tetragonal TiAl3(101) grown on orthorhombic P2O5(100) was studied in r²SCAN+rVV10 (remark: this method failed a lab check: work of separation), where its ideal work of separation (W_sep) equals 0.25 J/m2. Within r²SCAN+rVV10, cubic CdSe(110) grown on tetragonal InGaSb2(100) [zincblende (110)] is found to have an ideal work of adhesion of 1.03 J/m2, a d_min across the interface of 2.67 angstrom and an interface dipole of 0.34 eV. cubic AlSb(110) grown on cubic Ag3PO4(110) was studied in r²SCAN+rVV10, where its ideal work of separation (W_sep) equals 1.64 J/m2, its minimum atom–atom distance between film and substrate equals 1.77 angstrom and its interface dipole equals 0.07 eV. orthorhombic AlGaN2(100) [wurtzite (11-20)] grown on monoclinic TiS3(001) was studied in r²SCAN+rVV10, where its ideal work of separation (W_sep) equals 0.43 J/m2, its minimum atom–atom distance between film and substrate equals 2.68 angstrom and its interface dipole equals 0.49 eV. Within r²SCAN+rVV10, Ca(111) deposited on B-terminated Mo2B(001) is found to have a separation work of 2.35 J/m2, a metal–substrate work of adhesion Wa (not exceeding 2σ_metal) of 1.12 J/m2, a wetting angle of 0 ° and an equilibrium interface separation deq of 1.97 angstrom. Within r²SCAN+rVV10, cubic Ni3Si(100) grown on cubic AlP(100) (remark: this method failed a lab check: work of separation) is found to have an ideal work of separation (W_sep) of 4.03 J/m2. Within r²SCAN+rVV10, P-6m2 MoP(10-10) on Pmn21 Cu2MgSiS4(110) (remark: this method failed a lab check: work of separation) is found to have an ideal work of separation (W_sep) of 0.61 J/m2. Within r²SCAN+rVV10, AgMg(110) deposited on Ta2Si(112) is found to have a separation work of 2.38 J/m2, a metal–substrate work of adhesion Wa (not exceeding 2σ_metal) of 2.18 J/m2, a wetting angle of 0 ° and an equilibrium interface separation deq of 2.12 angstrom.